r²SCAN+SOC gives a neutral arsenic-site vacancy (VAs) in AsGeRu<sub>2</sub>Sr (I4mm) (25 atoms per supercell) a density of states N(E) averaged over approximately E<sub>F</sub> ± 0.4 eV of 0.506 states/eV per atom.
SOGGA gives AgSi<sub>2</sub>Zr (P4/nmm) a density of states N(E) averaged over approximately E<sub>F</sub> ± 0.4 eV of 0.414 states/eV per atom.
GGA-PBEsol predicts that a bismuth atom occupying a selenium lattice site (BiSe) (next to 1 Sn and 2 Ta) in a sheet of SSe<sub>3</sub>SnTa (x_Bi = 16.7%) has a density of states N(E) averaged over approximately E<sub>F</sub> ± 0.4 eV of 0.300 states/eV per atom.
mBEEF predicts that Br substituting for Te (site 3 of 3) in Au2GaTe3 (Cc) (1 in 18) has a density of states N(E) averaged over approximately E<sub>F</sub> ± 0.4 eV of 0.356 states/eV per atom.
BLYP gives cubic GaMo<sub>4</sub>S<sub>8</sub> (remark: doubtful: the cells may differ in a second way, such as a distortion that only some of them made, so their differences needn't come from the stated change) a density of states N(E) averaged over approximately E<sub>F</sub> ± 0.4 eV of 0.531 states/eV per atom.
r²SCAN predicts that AlFe<sub>4</sub>Hf<sub>5</sub> (P4/mmm) has a density of states N(E) averaged over approximately E<sub>F</sub> ± 0.4 eV of 0.453 states/eV per atom, a spin polarization near the Fermi level of 36.66 % and a largest on-site spin moment of 1.242 μ_B.
GAM predicts that a neutral manganese antisite on the copper site (MnCu) in CuMn<sub>2</sub>Se<sub>4</sub> (Fd-3m) (28 atoms per supercell) has a density of states N(E) averaged over approximately E<sub>F</sub> ± 0.4 eV of 0.397 states/eV per atom, a spin polarization near the Fermi level of 90.86 %, a total spin moment m<sub>s</sub> of the cell of 34 μ_B and a largest on-site spin moment of 4.219 μ_B.
vdW-DF-cx gives a silicon atom occupying a cobalt lattice site (SiCo) in CoTa<sub>2</sub> (I4/mcm) (1 of 8 replaced) a density of states N(E) averaged over approximately E<sub>F</sub> ± 0.4 eV of 0.938 states/eV per atom.